[optB88-vdW//rev-vdW-DF2] conversion of the ring species cyclo[CH(O)CHCHCHCHCH]* to cyclo[CCHCHCH(O)CHCH]* with release of H* onto Ir(100) (remark: the same calculation in rev-vdW-DF2 missed its lab check): activation barrier from the adsorbed reactant = 0.69 eV
[r2SCAN+rVV10] otherwise passivated Si(110):H surface, reaction PH2* + H* → PH* + H2(g) (elimination from an adsorbed fragment; the group's H leaves with the other site's H) at two bonded surface atoms (Ge-PH2 and Ge-H), cell area 1.25 nm² (remark: not checked against measurements): activation barrier = 2.08 eV, overall barrier (largest rise from any state to a later one, desorption included) = 2.08 eV
[r2SCAN meta-GGA] ZnTe (F-43m), O migration by the interstitial mechanism, path: the lowest for long-range travel, charge 0 (remark: not checked against measurements): lowest principal value of the saddle's elastic dipole less the ground state's orientation average (positive if it expands the crystal) = -1.5 eV, middle principal value of the saddle's elastic dipole less the ground state's orientation average (positive if it expands the crystal) = -0.7 eV, highest principal value of the saddle's elastic dipole less the ground state's orientation average (positive if it expands the crystal) = 1.3 eV
[r2SCAN meta-GGA] amorphous mixed oxide of indium, gallium and zinc in the atomic proportions 1:3:2, Zn atom (bonded to 4 O; 2.38 Å from the defect) at interstitial H (charge -1; as a hydroxyl; nearest metals Zn at 2.4 Å, Zn at 2.4 Å, Zn at 2.4 Å, Ga at 2.6 Å and In at 2.7 Å) (remark: not checked against measurements; a learned potential made the glass; metals trap two of the electrons, and in HSE06 such forms are almost never as stable as charge +1; includes a lasting rearrangement of the glass; without the cell's charged background, about 0.2 eV higher per unit of positive charge; with the core hole its sign may differ): initial-state Zn 1s binding-energy shift (relative to its element's mean in the defect-free film) = 0.03 eV, initial-state Zn 1s binding-energy shift (relative to the same atom without the defect) = 0.02 eV